Simulation summary

The reaction Ru(EtCp)(dmpd) → C14H19Ru* + H* (by C-H scission, with the H going to the surface's N; Ru(EtCp)(dmpd) = (2,4-dimethylpentadienyl)(ethylcyclopentadienyl)ruthenium) on bare cubic TaN(100), distorted (1.54 nm² cell) was studied in r2SCAN+rVV10 (remark: a structure isn't fully relaxed; the ideal slab's distortion is peculiar to this cell), where its H-N distance at the transition state (a bond that the reaction forms) equals 1.29 Å, its C-H distance at the transition state (a bond that the reaction breaks) equals 1.47 Å and its lower bound on the transition state's imaginary frequency equals 1428 cm-1.
The reaction O-H* + Mo(NtBu)2(NMe2)2 → O-Mo(NtBu)2(NMe2)* + HNMe2 (Mo(NtBu)2(NMe2)2 = bis(tert-butylimido)bis(dimethylamido)molybdenum) on wurtzite CoO(0001) with 5.7 bridging OH per nm² (a model of native cobalt oxide) (surface cell area 1.40 nm²) was studied in r2SCAN+rVV10, where its H-N distance at the transition state (a bond that the reaction forms) equals 1.47 Å, its Mo-O distance at the transition state (a bond that the reaction forms) equals 2.11 Å, its O-H distance at the transition state (a bond that the reaction breaks) equals 1.08 Å, its Mo-N distance at the transition state (a bond that the reaction breaks) equals 2.15 Å, its lower bound on the transition state's imaginary frequency equals 160 cm-1 and its zero-point correction to the transition-state energy (relative to the separated reactants) equals 0.03 eV.